First-principles data

compound, case, method, remark, result
MoO(PhEt) adsorbed on Mo(110), PhEt: ethylbenzene, rev-vdW-DF2, this method missed its lab check, "energy of formation from Mo(s), CH₄(g), H₂O(g) and H₂(g) 4.28 eV"
N_O defect in amorphous Ga₂O₃, "at an O site with original Ga–O bond lengths of 1.85, 1.85 and 1.96 Å, E_F at the CBM, referenced to ½N₂ and ½O₂", DD-PBE0, "a learned potential made the glass; not checked against measurements, and a related check on crystals missed; a single hole may be bound too weakly; one site in one model", energy of formation for charge state 0 5.04 eV
amorphous indium gallium zinc oxide (In:Ga:Zn = 1:3:2 in atomic ratio) with interstitial oxygen, "at a site where it rests at charge 0 as a peroxide ion, with O bonded to Ga at 1.88 Å, Zn at 2.08 Å, and O bonded to Ga at 1.84 Å, Fermi level at the conduction band minimum, against ½O2", hybrid DFT (HSE06), "a learned potential made the glass; not checked against measurements, and a related check on crystals missed; a single hole may be bound too weakly; one site in one model", energy of formation for charge state -1 0.20 eV
CH₂C(C)O/Rh(111), -, r2SCAN+rVV10//rev-vdW-DF2, the same calculation in rev-vdW-DF2 missed its lab check; the slab's lower magnetic state isn't used, "formation energy relative to CH₄(g), H₂O(g) and H₂(g) 3.99 eV"
CC(O)CHCO/Ru(101̄1), -, r2SCAN+rVV10//rev-vdW-DF2, the same calculation in rev-vdW-DF2 missed its lab check, "formation energy relative to CH₄(g), H₂O(g) and H₂(g) 4.37 eV"
H interstitial in low-density amorphous InGaZnO₄ (5.24 g/cm³), "mean across sites, E_F at CBM, reservoir ½H₂", hybrid DFT (HSE06), "a learned potential made the glass; not checked against measurements; some of its traps are shallow in r2SCAN, and may ionise in a larger cell", energy of formation for charge state -1 0.20 eV
an interstitial O2 molecule in amorphous In-Zn oxide (In:Zn = 2:1), "at a site beside a void where it rests at charge 0 as a triplet O2 molecule, with O bonded to no metal, and O bonded to In at 2.56 Å, Fermi level at the conduction band minimum, against O2 gas", DD-PBE0, "a learned potential made the glass; not checked against measurements, and a related check on crystals missed; without dispersion; one site in one model", energy of formation for charge state 0 1.43 eV; energy of formation for charge state -1 0.97 eV; energy of formation for charge state -2 0.22 eV
Mo(HF)(NH)F2 adsorbed on Mo/N-terminated β-Mo2N(001), -, RPBE//rev-vdW-DF2, "the same calculation in rev-vdW-DF2 missed its lab check; some starts fell apart, so it may be short-lived", "energy of formation from Mo(s), HF(g), NH₃(g) and H₂(g) -1.50 eV"
interstitial H near the interface of SiO2 on Si(110), "0.0 Å into the Si from interface 2, bonded to 1 O at charge +1, bonded to 1 Si at charge -1, Fermi level at the VBM of Si, against H2 molecules", DFT (r2SCAN), one site in one model; its depth differs with its charge; not checked against measurements, formation energy for a defect charge of +1 0.67 eV
Al(iPr-amd)I adsorbed on Al/Ni-terminated NiAl(110), "iPr-amd: N,N'-diisopropylacetamidinate", rev-vdW-DF2, "this method missed its lab check; a bond is so stretched that an adsorbate may be little more than its pieces; some starts fell apart, so it may be short-lived", "formation energy E_f with respect to solid aluminum and gaseous CH₄, NH₃, HI and H₂ 2.74 eV"
CHCHC on Si-terminated NiSi₂(111), -, RPBE//rev-vdW-DF2, the same calculation in rev-vdW-DF2 missed its lab check, formation energy relative to CH₄(g) and H₂(g) 4.87 eV
self-trapped holes (a peroxide at charge +2) in amorphous In-Ga-Zn oxide (In:Ga:Zn = 10:1:1), "on atoms within a few Å of an O site at the top of the valence band, originally bonded to Zn at 1.87 Å, In at 2.05 Å, In at 2.32 Å, Fermi level at the conduction band minimum, against the perfect film", DD-PBE0, "a learned potential made the glass; not checked against measurements, and a related check on crystals missed; one site in one model", energy of formation for charge state +2 2.81 eV
CCCC on the mixed cobalt/silicon-terminated CoSi (100) surface, -, rev-vdW-DF2, this method missed its lab check, formation energy relative to CH₄(g) and H₂(g) 8.05 eV
CH3C(CH)OH adsorbed on Cu(111), -, optB88-vdW//rev-vdW-DF2, the same calculation in rev-vdW-DF2 missed its lab check, "formation energy relative to CH₄(g), H₂O(g) and H₂(g) 3.39 eV"
single F-for-O substitution in an amorphous oxide with cation composition In:Ga:Zn = 2:1:2, "at an O site with original Zn–O bonds of 1.93 and 1.93 Å and In–O bonds of 2.16 and 2.22 Å, E_F at the CBM, referenced to ½F₂ and ½O₂", DD-PBE0, a learned potential made the glass; not checked against measurements; one site in one model, energy of formation for charge state +1 -0.33 eV
"N-doped amorphous Ga-Zn-O (one N_O, Ga:Zn = 2:1)", "O position with first-shell Ga at 1.82, 1.84 Å and Zn at 1.95 Å in the undefected host, E_F at the CB minimum, (1/2)N₂ and (1/2)O₂ as energy references", HSE06 (relaxed in HSE06), "a learned potential made the glass; not checked against measurements, and a related check on crystals missed; one site in one model", energy of formation for charge state +1 6.11 eV; energy of formation for charge state 0 4.60 eV; energy of formation for charge state -1 3.51 eV
SiBr₂I on Si-terminated NbSi₂(101̄2), -, optB88-vdW//rev-vdW-DF2, the same calculation in rev-vdW-DF2 missed its lab check, "formation energy relative to HBr(g), SiH₄(g), HI(g) and H₂(g) -3.62 eV"
adsorbed TaI on ε-TaN(101̄1) (N termination), -, r2SCAN+rVV10//rev-vdW-DF2, the same calculation in rev-vdW-DF2 missed its lab check, "E_f [reference phases: Ta(s), HI(g), H₂(g)] -1.43 eV"
atomic Ni adsorbed on Ni/Si-terminated NiSi(111) precovered with 13.0 Si per nm², surface cell area 1.16 nm², rev-vdW-DF2, this method missed its lab check on clean surfaces, "formation energy relative to the Ni bulk phase -0.41 eV; change in adsorbate binding energy from the clean surface (positive = weakened, negative = strengthened) 0.10 eV"
V_O centre in the near-interface region of the SiO₂/4H-SiC(11̄00) system, "0.3 Å into the amorphous SiO2 from interface 2, at a site bonded to 2 Si, Fermi level at the VBM of 4H-SiC, against O2 molecules", DFT (r2SCAN), one site in one model; not checked against measurements, formation energy for a defect charge of +2 6.00 eV; formation energy for a defect charge of +1 5.85 eV; formation energy for a defect charge of 0 5.67 eV
BHF/W(110), -, optB88-vdW//rev-vdW-DF2, the same calculation in rev-vdW-DF2 missed its lab check, "formation energy relative to BH₃(g), HF(g) and H₂(g) -3.16 eV"
CH3CH2CH2C adsorbed on Si-terminated CoSi2(111), -, RPBE//rev-vdW-DF2, the same calculation in rev-vdW-DF2 missed its lab check, formation energy relative to CH₄(g) and H₂(g) 4.58 eV
"Rh(CH₂CHCH)(CO)₂ adsorbed at the Si-terminated (011) face of MnP-structured RhSi, with axes b < a < c", -, RPBE//rev-vdW-DF2, the same calculation in rev-vdW-DF2 missed its lab check, "energy of formation from Rh(s), CH₄(g), H₂O(g) and H₂(g) 6.87 eV"
an interstitial N2 molecule in amorphous Ga-Zn oxide (Ga:Zn = 1:2), "at a site beside a void where it rests at charge 0 as an N2 molecule, with N bonded to no metal, and N bonded to no metal, Fermi level at the conduction band minimum, against N2 gas", DD-PBE0, a learned potential made the glass; not checked against measurements; without dispersion; one site in one model; includes a lasting rearrangement of the glass, energy of formation for charge state 0 0.42 eV